1. C5H5F3GaN [P2_1/c]: PET-MAD-S 1.6+D3(BJ) (machine-learned potential) energy of formation -0.77 eV per atom
2. Ni5Ta [F-43m]: RPA@r2SCAN energy of formation -0.18 eV per atom
3. Ga3Al3Mn2 [C222]: PET-OMat-S (machine-learned potential) energy of formation -0.14 eV per atom
4. Be2Hg2S3Te [P4mm]: DFT-PBEsol energy of formation -0.22 eV per atom